First-principles data

- gas-phase ligand-exchange reaction YCl₃ + BH₃ → YHCl₂ + BH₂Cl: collision-limit rate theory on PBE0-D3(BJ)//ωB97X-D3(BJ) (remark: not checked against measurements; no saddle was found, and the real rate may be far lower; the pair may be trapped as a complex) upper-bound log₁₀[k∞(100 °C)/(cm³ molec⁻¹ s⁻¹)] -26.1, upper-bound log₁₀[k∞(200 °C)/(cm³ molec⁻¹ s⁻¹)] -22.2, upper-bound log₁₀[k∞(300 °C)/(cm³ molec⁻¹ s⁻¹)] -19.6, upper-bound log₁₀[k∞(400 °C)/(cm³ molec⁻¹ s⁻¹)] -17.8